Computed values

| Compound | Symmetry | Case | Theory | net magnetization [μB/atom] |
|---|---|---|---|---|
| Fe₅Ni₃Pt₂ | R-3m, rhombohedral | - | PBE | 1.7 |
| Fe₂PtNi | P3m1, trigonal | - | PBE | 1.6 |
| Fe3Co2Ni | P4/mmm | +1% uniaxial strain along [001] | LDA | 2.0 |
| KCoMo2O8 | C2/m | - | r2SCAN | 0.3 |